According to HISS, Ga$_2$PdCaSi (C2, monoclinic) has a volume of 18.2 A^3/atom.
At the LDA level, Ga$_2$Mg (I4/mmm, tetragonal) shows a density of states within about 0.4 eV of the Fermi energy of 0.396 states/eV per atom.